Computed values

Task: estimate the PET-OMat-S (machine-learned potential) result for Sn incorporated on the Ge sublattice (Sn_Ge) (site 2 of 3) in W4Ge3Si5 (space group Amm2) (1 in every 6 substituted).
Answer: substitution energy 1.14 eV

Task: estimate the MACE-MPA-0 (machine-learned potential) result for As incorporated on the Si sublattice (As_Si) (site 9 of 9) in CSi3 (space group Pm) (1 in every 18 substituted).
Answer: substitution energy 1.11 eV

Q: What does PBE+D3 give for Zn substituting for In (site 2 of 2) in In2GaP3 (space group P3m1) (1 in 8)?
A: The substitution energy is 0.32 eV.

Q: What does DFT-LDA give for Zn incorporated on the Hg sublattice (Zn_Hg) in LaHg (space group P4/mmm) ((001)-oriented, in-plane biaxial strain of +3%, 1 of 16 sites doped) (remark: doubtful: it includes the strain energy of another functional's geometry)?
A: The substitution energy is 0.73 eV.

Task: estimate the r²SCAN result for Cl incorporated on the C sublattice (Cl_C) in Nb2CN (space group P-6m2) (1 in every 12 substituted).
Answer: substitution energy 0.35 eV

Q: What does DFT-LDA give for O incorporated on the N sublattice (O_N) (next to 4 In and 2 Y) in YIn3N4 (space group Pm-3m) (1 in every 16 substituted)?
A: The substitution energy is -3.27 eV.

Task: estimate the DFT-LDA result for N incorporated on the S sublattice (N_S) (site 4 of 5) in W4S5Se3 (space group P3m1) (1 in every 15 substituted) (remark: doubtful: it includes the strain energy of another functional's geometry).
Answer: substitution energy 1.20 eV

Q: What does PET-OMat-S (machine-learned potential) give for Si incorporated on the As sublattice (Si_As) (site 3 of 5) in Ga3Al3As5Sb (space group P3m1) (1 in every 15 substituted)?
A: The substitution energy is 1.11 eV.